compound & symmetry & case & theory & result \\
\hline
β-tetraphosphorus pentasulfide & - & uniaxial strain ∥ [001]: +0.75% & r²SCAN+D3(BJ) & theoretical VBM–CBM gap 2.57 eV \\
1T-hafnium diselenide & - & - & PBE+D3(BJ) & bulk modulus B$_0$ 37 GPa \\
ordered PbS$_{0.6}$Te$_{0.4}$ & R$\bar{3}$m & - & PBEsol & mean atomic volume 28.6 A^3/atom \\
RuNiSi2 & P21 & -0.8% biaxial strain in the (100) plane & LDA & mean atomic volume 11.7 A^3/atom \\